DFT results

PtCu3 in P4/mmm by LDA → DOS within ~0.2 eV of E_F 0.320 states/eV per atom, mean Fermi speed 8.298 10⁵ m/s
PbSiCSn in R3m, [1-100]–[0001] shear strain: +0.75% by r2SCAN+rVV10 → DOS within ~0.2 eV of E_F 0.338 states/eV per atom, mean Fermi speed 8.542 10⁵ m/s, E_strain -0.033 meV/atom, shearing stress (τ) -0.055 GPa
IrPtGeSi in Pm by PBE → DOS within ~0.2 eV of E_F 0.148 states/eV per atom
Cs2AuScI6 in P4/mmm by r²SCAN (remark: doubtful: the k-mesh, or the interpolation on it, may be too coarse) → DOS within ~0.2 eV of E_F 0.106 states/eV per atom
alpha-manganese monosulfide in Fm-3m, under 3 GPa pressure by revPBE (remark: not the ground state) → DOS within ~0.2 eV of E_F 0.484 states/eV per atom, mean Fermi speed 5.434 10⁵ m/s, near-E_F spin polarization 2.37 %, maximum spin magnetic moment on a single atom 4.074 Bohr magnetons [observed: MnS (α, Fm-3m) at ambient pressure: ordered moment 5 μB (for Mn, low temperature, neutron diffraction)]
WSiC2 in P-4m2 by LDA → DOS within ~0.2 eV of E_F 0.656 states/eV per atom, mean Fermi speed 4.161 10⁵ m/s
ZrMoCN in P-3m1, -3% isotropic strain within the (0001) plane by PBEsol → DOS within ~0.2 eV of E_F 0.552 states/eV per atom, E_strain 27.48 meV/atom, average in-plane stress (tensile positive) -13.76 GPa
L12 zirconium trialuminide in Pm-3m by PBE → DOS within ~0.2 eV of E_F 0.457 states/eV per atom, ħω_p (directional average) 6.686 eV, directionally averaged resistivity–mean free path product 9.547 10⁻¹⁶ Ω m²
rock-salt VN in Fm-3m by PBE → DOS within ~0.2 eV of E_F 0.866 states/eV per atom, mean Fermi speed 4.338 10⁵ m/s
B2NAs in P-3m1 by LAK → DOS within ~0.2 eV of E_F 0.225 states/eV per atom
MgAl2PbO6 in P4/mmm by PBE (remark: doubtful: the average over energy may be far from the value at the Fermi level itself, and can even change the other way) → DOS within ~0.2 eV of E_F 0.684 states/eV per atom
PtTe in R-3m by r2SCAN+rVV10 → DOS within ~0.2 eV of E_F 0.456 states/eV per atom, mean Fermi speed 8.646 10⁵ m/s
Ti2TaMoSi4 in Pmm2 by r²SCAN → DOS within ~0.2 eV of E_F 0.402 states/eV per atom
vanadium(II) selenide in P6_3mc by LDA → DOS within ~0.2 eV of E_F 0.736 states/eV per atom, mean Fermi speed 2.609 10⁵ m/s, near-E_F spin polarization 80.90 %, maximum spin magnetic moment on a single atom 2.902 Bohr magnetons
SnAsGe2 in Pmm2, at 2 GPa by PBEsol (remark: doubtful) → DOS within ~0.2 eV of E_F 0.383 states/eV per atom
ThRu2Ge2 in I4/mmm, +1.6% uniaxial strain along [110], other dimensions held by r2SCAN+rVV10 → DOS within ~0.2 eV of E_F 0.432 states/eV per atom